Calculated properties

- underdense amorphous InGaZnO$_{4}$ of density 5.24 g/cm³, O atom (bonded to 2 In and 2 Zn at 2.02 to 2.15 Å), defect-free, melt-quenched sample 5: LAK on r2SCAN geometries (remark: such values missed their lab check; a learned potential made the glass) NQCC C_Q for ¹⁷O 1.34 MHz